DFT results

Formula  System  Theory  Remark  ¹¹⁵In C_Q [MHz]
InGaZnO4 (amorphous, quench rate = 270 K/ps)  In atom (bonded to 5 O; to 4 O without the defect; 2.67 Å from the defect) at interstitial H (charge +1; as a hydroxyl; nearest metals Zn at 2.6 Å, In at 2.6 Å, In at 2.7 Å, Ga at 3.4 Å and Ga at 3.4 Å)  LAK on r2SCAN geometries  such values missed their lab check, which had only other elements; a learned potential made the glass  -299